Calculated properties

r2SCAN+rVV10 predicts that the reaction In-O + NH3 → In-NH2 + H-O of one molecule with one In-O bond in vitreous InGaZnO<sub>4</sub> (at one 2.14 Å bond picked as typical, with the attacked In bonded to 6 O, and the leaving O to 1 Ga and 2 In at angles of 120° and 131° to the bond, with the molecule beside it, before it reacts) (remark: a learned potential made the glass; other bonds change too) has a leaving-group distance d(In–O_lg) at the attacked In of 2.87 Å, an In(attacked)–N(molecule) distance of 2.25 Å, a distance between the N of the molecule and the transferred H of 1.01 Å and a distance between the leaving O and the transferred H of 2.63 Å.